Computed values

- surface decomposition of CH$_{3}$CHCH$_{2}$* to CH$_{3}$CHCH* + H* on the Si termination of TiSi$_{2}$(111) in the C54 phase: harmonic transition-state theory on RPBE//rev-vdW-DF2 (remark: the reactant is unbound in this method, so this means little) log10 of the forward rate constant in s⁻¹ at 200 °C 5.5, log10 of the forward rate constant in s⁻¹ at 300 °C 6.9, log10 of the forward rate constant in s⁻¹ at 400 °C 7.8
- removal of one iodine atom from an isolated SnH$_{2}$I molecule to leave SnH$_{2}$: B2GP-PLYP-D3(BJ)//ωB97X-D3(BJ) (remark: not checked against measurements) bond dissociation energy at 0 K 1.75 eV
- rutile tin dioxide, Ti-on-Sn substitution, charge +1, spin 1/2, about C2v symmetry, nucleus: Sn with 6 O at 2.06 to 2.09 Å, 4.2 Å from the atom with the most spin, mean of 4 alike: DD-PBE0 on HSE06 geometries site spin magnetisation (Voronoi-cell integration) 0.000 electrons
- hydroxylated monoclinic ZrO$_{2}$(-111), with 4.5 bridging OH per nm², etch step *Zr + *OH + HF(g) + H2O(g) → *Zr-F + H2O(g) + H2O(g) (HF turning OH into H2O, with H2O as the proton's relay), 1.33 nm² surface cell: r²SCAN+rVV10 d_Zr-F (new bond, product) 1.98 Å
- alpha-alumina, defect pair of a C-on-Al substitution and a C-on-O substitution, charge -3, C1 symmetry, local vibrational mode: the only one, mainly a stretch of C-C: RPBE at r²SCAN's lattice (remark: its lab check passed, but had no case like this) harmonic frequency 1864 1/cm
- gas-phase silyl-transfer TS leading from the reactants AlH(CH$_{3}$)$_{2}$ and SiHCl$_{3}$ to the products AlH(SiCl$_{3}$)(CH$_{3}$) and CH$_{4}$, singlet reaction channel: ωB97X-D3(BJ) H-C distance (forming bond) 1.52 Å, Mayer bond order of the developing hydrogen–carbon bond 0.30
- silicon (Si) (Fd-3m, cubic), Ti dopant on the Si lattice site at the Shockley partial with 30° between its line and Burgers vector, Burgers vector 1/6⟨112⟩, line along ⟨110⟩, glide plane (111), core structure: glide set, with its core atoms paired along the line, one defect per 15.4 Å of line: dielectric-dependent r²SCAN hybrid on r²SCAN geometries (remark: the same calculation in r2SCAN missed its lab check) defect–dislocation binding energy for q = 0, positive for attraction 0.97 eV
- hydroxylated α-cristobalite SiO$_{2}$(101) (single silanols, 4.9 OH/nm²), surface O atom (bonded to Si, and to Al of the adsorbate; 0.3 Å below the adsorbate-free surface's top heavy atom) beside the adsorbed product of the step O-AlMe2* + H2O → O-AlMe(OH)* + CH4 (earlier: AlMe3 monomer binds at O-H and loses Me as CH4), adsorbed at an areal density of 0.61/nm²: r²SCAN on r²SCAN+rVV10 geometries (remark: the product may have lower forms) Bader atomic charge q(O) in the electronic ground state -1.62 e, q$_{Bader}$(O) with the core hole (hole charge included) -0.89 e